Simulation summary

## Mn2CrTaO6 (R3, #146)
r2SCAN+U and HSE06 results
elastic constant (C11): 343 GPa
elastic constant (C12): 156 GPa
elastic constant (C13): 140 GPa
elastic constant (C33): 263 GPa
elastic constant (C44): 102 GPa
elastic constant (C14): -13.0 GPa

## K3Na2LiTeO6 (Cc, #9)
r2SCAN results
elastic constant (C46): -1.3 GPa

## ZrV3O9 (Cc, #9)
r2SCAN+U and HSE06 results
elastic constant (C11): 55.0 GPa
elastic constant (C12): 20.9 GPa
elastic constant (C13): 10.5 GPa
elastic constant (C22): 77.2 GPa
elastic constant (C23): 33.3 GPa
elastic constant (C33): 65.0 GPa

## Ti2Pd2GaSb (I-42d, #122)
r2SCAN results
elastic constant (C11): 182 GPa
elastic constant (C12): 111 GPa
elastic constant (C13): 110 GPa
elastic constant (C33): 180 GPa
elastic constant (C44): 66.5 GPa
elastic constant (C66): 66.4 GPa

## Ag2Ga2SeS3 (C2, #5)
r2SCAN results
elastic constant (C44): 25.0 GPa
elastic constant (C55): 16.2 GPa
elastic constant (C66): 25.7 GPa
elastic constant (C15): -9.2 GPa
elastic constant (C25): -0.5 GPa
elastic constant (C35): 2.3 GPa

## ZnGa2Te2Se2 (C2, #5)
r2SCAN+rVV10 and r2SCAN results
elastic constant (C11): 95.1 GPa
elastic constant (C12): 32.7 GPa
elastic constant (C13): 12.2 GPa
elastic constant (C22): 61.2 GPa
elastic constant (C23): 32.2 GPa
elastic constant (C33): 70.7 GPa

## orthorhombic Bi2SiO5 (Cmc21, #36)
r2SCAN results
elastic constant (C44): 48.2 GPa
elastic constant (C55): 44.2 GPa
elastic constant (C66): 62.3 GPa

## β-NaCaAlF6
r2SCAN results
elastic constant (C11): 97.0 GPa
elastic constant (C12): 44.5 GPa
elastic constant (C13): 54.7 GPa
elastic constant (C33): 88.6 GPa
elastic constant (C44): 33.4 GPa
elastic constant (C14): 4.7 GPa

## ZnCo3F8 (C222, #21)
r2SCAN+U and HSE06 results
elastic constant (C11): 77.4 GPa
elastic constant (C12): 38.4 GPa
elastic constant (C13): 50.1 GPa
elastic constant (C22): 79.5 GPa
elastic constant (C23): 42.1 GPa
elastic constant (C33): 129 GPa

## C3H5NO2SZn (P212121, #19)
r2SCAN+rVV10 and r2SCAN results
elastic constant (C11): 35.3 GPa
elastic constant (C12): 11.8 GPa
elastic constant (C13): 14.9 GPa
elastic constant (C22): 51.1 GPa
elastic constant (C23): 15.4 GPa
elastic constant (C33): 51.5 GPa

## TeO2 (C2, #5)
r2SCAN results
elastic constant (C44): 11.3 GPa
elastic constant (C55): 33.8 GPa
elastic constant (C66): 10.6 GPa
elastic constant (C15): 8.3 GPa
elastic constant (C25): 2.6 GPa
elastic constant (C35): 16.9 GPa

## CdZnS2 (P-4m2)
r2SCAN results
elastic constant (C11): 108 GPa
elastic constant (C12): 36.4 GPa
elastic constant (C13): 59.7 GPa
elastic constant (C33): 92.2 GPa
elastic constant (C44): 33.4 GPa
elastic constant (C66): 13.9 GPa

## half-Heusler HfCoBi (F-43m, #216)
r2SCAN results
elastic constant (C11): 265 GPa
elastic constant (C12): 71.9 GPa
elastic constant (C44): 61.0 GPa

## ZnAlON (Pmc21, #26)
r2SCAN results
elastic constant (C11): 309 GPa
elastic constant (C12): 118 GPa
elastic constant (C13): 96.4 GPa
elastic constant (C22): 275 GPa
elastic constant (C23): 117 GPa
elastic constant (C33): 307 GPa

## Li4Ta3NbO12 (R3)
r2SCAN results
elastic constant (C15): 0.3 GPa

## LaTiTaO6 (Pna21, #33)
r2SCAN results
elastic constant (C11): 256 GPa
elastic constant (C12): 141 GPa
elastic constant (C13): 85.1 GPa
elastic constant (C22): 291 GPa
elastic constant (C23): 128 GPa
elastic constant (C33): 369 GPa